Calculated properties

Tl2Pb2Se3 (C2/m) | HISS | computed band gap 0.93 eV
orthorhombic perovskite calcium zirconate, Au substitutional on Zr, 1 in 8 | HSE06 (remark: doubtful: two programs disagree under PBEsol) | energy of substitution 12.40 eV
La3ScSn12 (P4/mmm), neutral Sn-site vacancy (site 5 of 5), 32-atom cell | AM05 | density of states within about 0.4 eV of the Fermi energy 0.558 states/eV per atom
UGe3 (Pm-3m), (111) surface, 4.8 Å film | LDA+SOC | computed band gap 0.00 eV; vs expt.: bulk UGe3 (Pm-3m): band gap 0 eV (a metal, no gap)
Fr2Ni3Te4 (Fmmm), (110) surface, 5.7 Å film | HISS | computed band gap 0.33 eV
permingeatite (Cu3SbSe4), Hf substitutional on Sb, 1 in 4 | AM05 (remark: doubtful: it includes the strain energy of another functional's geometry) | energy of substitution -2.50 eV
CaInGaF6 (P312), neutral H interstitial, 27-atom cell, from the pure elements | PET-OMat-S (machine-learned potential) | E_f 1.92 eV
SrRuGa (P4/nmm), (101) surface, 7.5 Å film | optB88-vdW | computed band gap 0.00 eV